Simulation summary

When Sn₂Pb₂SeS₃ in I4/mmm, tetragonal is calculated with WC (remark: doubtful: it includes the strain energy of another functional's geometry), the formation energy referenced to the P4/mmm phases of SnPbSe₂ and SnPbS₂ is 4.128 meV per atom.
We ran PBE on Sn2Pb2Se3S in I4/mmm (remark: doubtful: it includes the strain energy of another functional's geometry) and found that its formation energy referenced to the P4/mmm phases of SnPbSe₂ and SnPbS₂ is 3.914 meV per atom.